According to DFT (r2SCAN), PdCrO2 [R-3m] has a bulk modulus B_0 of 190 GPa.